{"compound": "ordered In₀.₇₅Al₀.₂₅As", "space_group": "Amm2, no. 38", "system": "Va_In⁰ center (site 2 of 2), 32 atoms per supercell", "method": "HSE06", "calculated largest spacing between adjacent energy levels near the Fermi level [eV]": 0.680, "calculated E_LUMO − E_HOMO [eV]": 0.000}
{"compound": "AgPdZr", "space_group": "I4mm, no. 107", "method": "MACE-MPA-0 (machine-learned potential)", "remark": "without LO-TO splitting", "maximum zone-center phonon frequency (no LO-TO splitting) [cm^-1]": 178}
{"compound": "monoclinic wolframite scandium orthoniobate", "system": "Ir_Nb center, on 1 of 4 sublattice sites", "method": "optPBE-vdW", "net magnetic moment of the simulation cell (spin only) [μ_B]": 2, "maximum local spin moment [μ_B]": 1.072}
{"compound": "Y₄CN", "space_group": "Imma, no. 74", "system": "(110) slab, film thickness 5.0 Å", "method": "r2SCAN+rVV10+SOC", "N(E) within ~0.2 eV of E_F [states/eV per atom]": 0.721}
{"compound": "GaCr₂V₂Se₈", "space_group": "Imm2, no. 44", "system": "Va_Cr⁰ center, relative to the pure elements, supercell of 26 atoms", "method": "r²SCAN", "E_form [eV]": 3.35}
{"compound": "AlFe₃Si₂", "space_group": "P6/mmm, no. 191", "method": "PET-OMat-S (machine-learned potential)", "volume [A^3/atom]": 13.5}
{"compound": "Hg6SSe5", "space_group": "P1", "system": "I substituting for Se (site 5 of 5), 1 in 10", "method": "r²SCAN", "ΔE_sub [eV]": 0.09}
{"compound": "Nb3In", "space_group": "P4/mmm", "system": "(110) surface, 12.0 Å film", "method": "optB86b-vdW", "remark": "doubtful: it includes the strain energy of another functional's geometry", "γ_surf [J/m2]": 2.05}
{"compound": "NbTiPb₂O₆", "space_group": "Fm-3m, no. 225", "system": "Al_Pb center, on 1 of 8 sublattice sites", "method": "r²SCAN", "ΔE_sub [eV]": 1.06}
{"compound": "Sr2BiI", "space_group": "R-3m", "system": "(11-20) surface, 7.3 Å film", "method": "r²SCAN", "VBM depth below vacuum [eV]": 3.52}
{"compound": "RuMoWV", "space_group": "F-43m, no. 216", "system": "(110) slab, film thickness 4.3 Å", "method": "MS1", "vacuum work function [eV]": 4.48}
{"compound": "Hf₄ScN₅", "space_group": "R-3m, no. 166", "system": "Va_Hf⁰ center (site 1 of 2), 30 atoms per supercell", "method": "MS1", "N(E) within ~0.4 eV of E_F [states/eV per atom]": 0.222}
{"compound": "CoAuO₂", "space_group": "R-3m, no. 166", "system": "(11-20) slab, film thickness 10.0 Å", "method": "PBEsol", "maximum local spin moment [μ_B]": 1.574}
{"compound": "La₈P₈Se₇S", "space_group": "Pm, no. 6", "method": "PBE0", "remark": "doubtful: it includes the strain energy of another functional's geometry", "enthalpy of mixing ΔH_mix from the Pnma end members LaPS and LaPSe [meV atom⁻¹]": 5.782}
{"compound": "Ag₂PtPdO₄", "space_group": "P2/m, no. 10", "method": "TPSS", "remark": "doubtful: the gap is so narrow that the bands may be crossed or inverted", "calculated bandgap energy [eV]": 0.10}
{"compound": "MgNi2Ga", "space_group": "P4/mmm", "system": "(110) surface, 6.2 Å film", "method": "LDA", "vacuum work function [eV]": 4.51}
{"compound": "Zr2TaC2N", "space_group": "P3m1", "method": "SCAN", "N(E) within ~0.4 eV of E_F [states/eV per atom]": 0.266}
{"compound": "lead(II) zirconate (PbZrO₃)", "space_group": "P2₁/c, no. 14", "system": "(001) slab, film thickness 11.3 Å", "method": "HSE06", "average nearest-neighbor distance [Å]": 2.070, "z_max − z_min of the slab's atomic positions [Å]": 9.898, "closest atom–atom distance [Å]": 1.971}
{"compound": "Co₂Cu₄Ba₄O₄SeS₃", "space_group": "Amm2, no. 38", "method": "HSE06", "remark": "doubtful: it includes the strain energy of another functional's geometry", "E_form [eV atom⁻¹]": -1.52}
{"compound": "Co₂WNb₂Ti", "space_group": "I4mm, no. 107", "method": "r²SCAN", "remark": "doubtful: the cell and its end members may not have kept one structure", "enthalpy of mixing ΔH_mix from the P4/mmm end members Ti₃WCo₂ and Nb₃WCo₂ [meV atom⁻¹]": 96.54}
{"compound": "Nb₂BAs", "space_group": "P6₃/mmc, no. 194", "method": "SevenNet-0 (machine-learned potential)", "E_form [eV atom⁻¹]": -0.74}
{"compound": "AuSrSi", "space_group": "P-6m2, no. 187", "system": "Sn_Si center, on 1 of 8 sublattice sites", "method": "HSE06", "N(E) within ~0.4 eV of E_F [states/eV per atom]": 0.443}
{"compound": "MoV₃", "space_group": "Fm-3m, no. 225", "system": "Va_V⁰ center (next to 8 V), 32 atoms per supercell", "method": "PBEsol", "N(E) within ~0.4 eV of E_F [states/eV per atom]": 1.327}
{"compound": "Mo₂Ta₅", "space_group": "C2/m, no. 12", "system": "(001) slab, film thickness 7.2 Å", "method": "PBEsol", "vacuum work function [eV]": 3.80}
{"compound": "diantimony triselenide (Sb₂Se₃)", "space_group": "P2₁/m, no. 11", "system": "(010) slab, film thickness 8.0 Å", "method": "optB88-vdW", "remark": "doubtful: it includes the strain energy of another functional's geometry", "γ_surf [J/m2]": 0.31}
{"compound": "MnScGe", "space_group": "I4/mmm, no. 139", "system": "(001) slab, film thickness 13.4 Å", "method": "HSE06", "remark": "doubtful: the cells may be in different spin or electronic states, so their differences needn't come from the stated change", "magnetic moment [μB per atom]": 1.19}
{"compound": "Ga₆InAs₃Sb₄", "space_group": "Imm2, no. 44", "method": "HSE06", "calculated largest spacing between adjacent energy levels near the Fermi level [eV]": 0.496, "calculated E_LUMO − E_HOMO [eV]": 0.496}
{"compound": "RuSrSi₂", "space_group": "P2₁/m, no. 11", "system": "(100) slab, film thickness 9.0 Å", "method": "r²SCAN", "γ_surf [J/m2]": 1.07}
{"compound": "NbTe₅", "space_group": "Cmcm, no. 63", "method": "r2SCAN+D3(BJ)", "N(E) within ~0.4 eV of E_F [states/eV per atom]": 0.431}
{"compound": "NpO", "space_group": "Fm-3m", "method": "MS-PBEl", "magnetic moment [μB per atom]": 1.71}
{"compound": "beta-dialuminium titanium pentaoxide", "space_group": "Cmcm, no. 63", "system": "Se_Al center, on 1 of 12 sublattice sites", "method": "r2SCAN+rVV10", "ΔE_sub [eV]": 9.73}
{"compound": "CdBaCs₂As₂", "space_group": "P-4m2, no. 115", "method": "PBEsol", "volume [A^3/atom]": 36.4}